Computed values

Crystal & Space group & Functional & F K-edge XANES first-peak cross section (BSE) [Mb] \\
\hline
NF3 (nitrogen(III) fluoride) & R3c, No. 161 & the Bethe-Salpeter equation for an X-ray absorption spectrum (on r²SCAN's bands) & 4.79 \\